DFT results

formula  symmetry  functional  bulk modulus [GPa]
Ti6Zn5In  Immm  DFT-r2SCAN  112
trigonal In$_{2}$Mg$_{2}$CaSr  P$\bar{3}$m1  DFT-r2SCAN  33
Cu2GaAlS4  I-42m  DFT-r2SCAN  88
tetragonal Co$_{2}$Mn  I4/mmm  DFT-r2SCAN  179